Calculated properties

When Bi2Sr8Te5 (space group I4/mmm) is calculated with hybrid DFT (HSE06), the calculated band gap is 0.00 eV.
When chalcopyrite CdSnAs2 (space group I-42d) is calculated with hybrid DFT (HSE06), the calculated band gap is 0.22 eV. When it is measured, the band gap is 0.26 eV (chalcopyrite, 298 K).
When CuGeAsS (space group Pca21) is calculated with hybrid DFT (HSE06), the calculated band gap is 1.01 eV.
We ran DFT (r2SCAN) on Ba2O6ReSc (space group Fm-3m) and found that its calculated band gap is 0.00 eV.
We ran hybrid DFT (HSE06) on Ba2PdAl2Si3S12 (space group I4/mcm) and found that its calculated band gap is 3.00 eV.
We ran hybrid DFT (HSE06) on O8SiSn6 (space group F-43m) and found that its calculated band gap is 2.20 eV.
When Ga4Ge3N10Zn3 (space group P1) is calculated with hybrid DFT (HSE06), the calculated band gap is 3.16 eV.
We ran hybrid DFT (HSE06) on Cd11In2Li18S39Sn9 (space group P1) and found that its calculated band gap is 2.20 eV.